Task: estimate the LAK ΔSCF on r2SCAN geometries result for an O atom (neighbours Ga at 1.86 Å (which has 4 O), Zn at 1.88 Å (4 O), Zn at 1.98 Å (4 O)) in low-density amorphous InGaZnO₄ (5.53 g/cm³) (no defects, quench #5) (remark: not checked against measurements; a learned potential made the glass).
Answer: ΔEB(O 1s) with respect to the pristine-film O average -0.16 eV